Compound	System	Method	Remark	Result
Si3N4/Al0.25Ga0.75N (polar faces)	Si atom (bonded to 4 N at 1.64 to 1.82 Å; 2.0 Å from the defect's centre; 3.0 Å into the amorphous Si3N4 from the interface at the N face (000-1) of Al0.25Ga0.75N) at an N vacancy (charge -1; 2.3 Å into the amorphous Si3N4 from the interface at the N face (000-1) of Al0.25Ga0.75N) in a stack	r²SCAN ΔSCF on HSE06 geometries	atoms' shifts narrowly missed their lab check; one small model of the interface; includes a wider rearrangement of the stack; a bond of the stack has broken; the frozen core made Si's shifts 12% too large in test molecules	Si 2p binding energy shift relative to the average inside the defect-free amorphous Si3N4 -1.45 eV
amorphous porous organosilicate (SiCOH) with a 2:3 molar ratio of methyl groups to silicon (Si27C18O45H54 structural model)	one triplet O2 molecule, at one cell's bottleneck, centred 2.66 Å from the nearest atom of the undisturbed glass, closest contact O to H 2.69 Å	r²SCAN on r²SCAN+rVV10 geometries	not checked against measurements; the glass is a bond-switching model; the search can miss sites where the gas takes an electron or reacts; the top is approximate, as no saddle converged	permeation activation energy EP (maximum along the most favorable pathway through the glass, measured from the free gas) -0.02 eV; energy barrier for diffusion along the easiest path through the glass (highest point minus lowest-energy site) 0.05 eV